DFT results

At the r²SCAN level, Ca8Ni2Ag (P-1) shows a stiffness coefficient c45 of -3.6 GPa, a stiffness coefficient c46 of -1.2 GPa and a stiffness coefficient c56 of -2.8 GPa.

At the r²SCAN level, orthorhombic Ta₂Ru₅Si (Pbam) shows a stiffness coefficient c11 of 496 GPa, a stiffness coefficient c12 of 155 GPa, a stiffness coefficient c13 of 210 GPa, a stiffness coefficient c22 of 492 GPa, a stiffness coefficient c23 of 248 GPa and a stiffness coefficient c33 of 384 GPa.

At the r²SCAN level, TiTa5 (Cmmm) shows a stiffness coefficient c44 of 71.5 GPa, a stiffness coefficient c55 of 65.1 GPa and a stiffness coefficient c66 of 42.9 GPa.

According to r²SCAN, tetragonal DyMn₂Ge₂ (I4/mmm) has a stiffness coefficient c11 of 155 GPa, a stiffness coefficient c12 of 51.1 GPa, a stiffness coefficient c13 of 51.3 GPa, a stiffness coefficient c33 of 159 GPa, a stiffness coefficient c44 of 50.6 GPa and a stiffness coefficient c66 of 50.9 GPa.

According to r²SCAN, orthorhombic La₂Ga₃Al₅ (Ibam) has a stiffness coefficient c11 of 108 GPa, a stiffness coefficient c12 of 66.4 GPa, a stiffness coefficient c13 of 64.8 GPa, a stiffness coefficient c22 of 118 GPa, a stiffness coefficient c23 of 37.1 GPa and a stiffness coefficient c33 of 119 GPa.

At the r²SCAN level, trigonal HfMnSb₂ (P3̄m1) shows a stiffness coefficient c11 of 105 GPa, a stiffness coefficient c12 of 42.4 GPa, a stiffness coefficient c13 of 49.5 GPa, a stiffness coefficient c33 of 116 GPa, a stiffness coefficient c44 of 66.9 GPa and a stiffness coefficient c14 of -3.5 GPa.

At the r²SCAN level, tetragonal Sc₂Au₂Sn (P4/mbm) shows a stiffness coefficient c11 of 159 GPa, a stiffness coefficient c12 of 90.5 GPa, a stiffness coefficient c13 of 78.5 GPa, a stiffness coefficient c33 of 138 GPa, a stiffness coefficient c44 of 56.7 GPa and a stiffness coefficient c66 of 49.7 GPa.

At the r²SCAN level, hexagonal Ru₅Si₃ (P6₃/mcm) shows a stiffness coefficient c11 of 468 GPa, a stiffness coefficient c12 of 185 GPa, a stiffness coefficient c13 of 150 GPa, a stiffness coefficient c33 of 398 GPa and a stiffness coefficient c44 of 83.0 GPa.